Computed values

| Crystal | Symmetry | Functional | Result |
|---|---|---|---|
| NaLi2AlF6 | I41/acd | r²SCAN+rVV10 | formation enthalpy -3.5 eV per atom |
| C₅H₄OS₂ | P2₁, monoclinic | revPBE+D3 | calculated direct gap E_g^dir 2.35 eV |
| BaWO4 | I41/amd | DFT-r2SCAN | mean atomic volume 19 A^3/atom |
| Heusler Zn₂AuCu | Fm-3m, cubic | DFT-r2SCAN | crystallographic density D_x 11.49 g/cm^3; E_compound − E_competing phases 15 meV/atom; energy of cohesion 2.72 eV per atom; electronic DOS g(E_F) 0.23 per eV per atom |
| CrMn₂F₆ | P2₁/c, monoclinic | r²SCAN+rVV10 | calculated direct gap E_g^dir 1.51 eV |
| Pd₂IBrCl₂ | Pc, monoclinic | r²SCAN+rVV10 | mean atomic volume 25 A^3/atom |
| double perovskite UZnSr₂O₆ | - | DFT-r2SCAN | formation enthalpy -3.0 eV per atom |
| Cu₂LaO₄ | C2/c, monoclinic | DFT-r2SCAN | formation enthalpy -1.9 eV per atom |
| Li4Pt2AlPb | I-42d | DFT-r2SCAN | calculated E_g 0.0 eV |
| Si₂O₃(OH)₂·2H₂O | Fdd2, orthorhombic | DD-r²SCANH | calculated E_g 10.7 eV |
| LiFeAs (lithium iron arsenide) | P-62m, hexagonal | DFT-r2SCAN | magnetic moment per atom 0.0 μB per atom |
| spinel FeLu₂S₄ | - | DFT-r2SCAN | crystallographic density D_x 5.63 g/cm^3; E_compound − E_competing phases 52 meV/atom; energy of cohesion 5.36 eV per atom |